First-principles data

| crystal | space group | case | functional | computed bandgap energy [eV] |
|---|---|---|---|---|
| Cs₄AgI₃ | Cmmm, No. 65 | at 8 GPa | HISS+SOC | 1.28 |
| Ti₃InSi₂ | P4/mmm, No. 123 | - | DFT-HSE06 | 0.00 |
| ordered In₀.₅Al₀.₅P₀.₅Sb₀.₅ | R3m, No. 160 | - | PBEsol0 | 0.81 |
| Sr₃Al₂As₄ | C2/c, No. 15 | - | DFT-HSE06 | 1.81 |
| LiTaIrAl | F4̄3m, No. 216 | +3% biaxial strain parallel to (001) | DFT-HSE06 | 0.85 |
| HfSnPtSe₆ | R3, No. 146 | - | DFT-PBEsol | 0.62 |
| InAl₃N₃As | R3m, No. 160 | +1.5% equibiaxial strain in (0001), other strain components zero | HSE12s+SOC | 0.00 |
| molybdenum triselenide | Imma, No. 74 | - | MS-PBEl | 0.00 |
| TlInSe2O6F2 | Pm | - | N12 | 1.84 |
| Ba3SeO6 | R-3 | - | DFT-HSE06 | 4.58 |
| LuZnGa₂ | P4/mmm, No. 123 | - | mBEEF | 0.00 |
| ordered Ti₁.₅Hf₀.₅AlC | P3m1, No. 156 | - | DFT-HSE06 | 0.00 |
| Sr2Ir2AlSi | P4mm | -4.5% biaxial strain in the (001) plane, other dimensions held | DFT-PBEsol | 0.00 |
| CdTi | P-6m2 | - | DFT-PBEsol | 0.00 |
| Li₃ClI₂ | Imm2, No. 44 | - | DFT-HSE06 | 5.18 |
| K₂MgH₃F | Immm, No. 71 | at 3 GPa | DFT-HSE06 | 4.86 |
| MgBe₅S₂Te₄ | P3m1, No. 156 | +3% strain along the [0001] axis, no transverse cell relaxation | DFT-PBEsol | 0.46 |
| VWMo₂Si₈ | Pmmm, No. 47 | - | DFT-HSE06 | 0.00 |
| Ca₂LaNbO₆ | R3̄, No. 148 | - | DFT-HSE06 | 4.92 |
| KNaCa2Br6 | R3 | - | DFT-HSE06 | 5.73 |
| MgTiZnPt | F4̄3m, No. 216 | - | HISS | 0.00 |
| ordered Mg₀.₅Hg₀.₅SnAs₁.₅P₀.₅ | P1, No. 1 | - | DFT-HSE06 | 0.68 |
| ordered Ba₁.₅Sr₀.₅CdS₃ | Cm, No. 8 | - | HLE17 | 2.87 |
| Ba₂Zn₂SnAs | P6̄m2, No. 187 | at the lattice parameters of Ba₂Au₂SnAs | rMS-RPBEl | 0.00 |